Calculated properties

Q: What does LAK on r2SCAN geometries give for an O atom (bonded to 4 In at 2.12 to 2.58 Å) in amorphous In-Ga oxide (In:Ga = 3:1) (defect-free, quenched sample 5) (remark: such values missed their lab check; a learned potential made the glass)?
A: The ¹⁷O NMR quadrupolar coupling parameter C_Q is 6.12 MHz.

Q: What does HSE06 on r2SCAN geometries give for an O atom (bonded to 1 Ga and 2 Zn; to 2 Ga and 2 Zn without the defect; 2.26 Å from the defect) at an O vacancy holding one H (charge +1; as H on metal; the missing O was bonded to 1 Ga and 3 Zn; nearest metals Zn at 1.9 Å, Ga at 2.0 Å, Zn at 2.0 Å, Zn at 2.4 Å and Zn at 3.1 Å) in amorphous Ga-Zn oxide (Ga:Zn = 1:5) (remark: such values missed their lab check; a learned potential made the glass)?
A: The ¹⁷O NMR quadrupolar coupling parameter C_Q is 3.97 MHz.